{"compound": "PtSrO₃", "space_group": "P6₃22, hexagonal", "method": "rMS-RPBEl", "remark": "doubtful", "mean electron effective mass [electron masses]": 1.69}
{"compound": "Ti3Si2", "space_group": "P4/mbm", "method": "GGA-PBEsol", "density of states within about 0.2 eV of the Fermi level [states/eV per atom]": 0.847}
{"compound": "rock salt beryllium sulfide", "method": "HSE06", "remark": "doubtful: it includes the strain energy of another functional's geometry", "formation energy [eV per atom]": -0.57, "measured": "BeS (F-43m): formation enthalpy -56.1 kcal/mol (298 K)"}
{"compound": "Sn₂HfGeO₈", "space_group": "Pmmm, orthorhombic", "method": "GGA-PBEsol", "formation energy [eV per atom]": -2.12}
{"compound": "ZnPb₂Cd₂Se₅", "space_group": "R3m, rhombohedral", "method": "LDA", "mean electron effective mass [electron masses]": 0.50}
{"compound": "Al₃CuAg₂", "space_group": "Cmmm, orthorhombic", "system": "at the lattice parameters of Ru₂CuAl₃", "method": "HSE06", "density of states within about 0.2 eV of the Fermi level [states/eV per atom]": 0.221}
{"compound": "HgSr₂O₃", "space_group": "R3̄m, rhombohedral", "method": "revTPSS", "remark": "doubtful: it includes the strain energy of another functional's geometry", "formation energy [eV per atom]": -2.02}
{"compound": "delafossite silver aluminate", "space_group": "R3̄m, rhombohedral", "method": "r²SCAN", "elastic constant C44 [GPa]": 17.80, "Poisson's ratio (Hill average)": 0.336}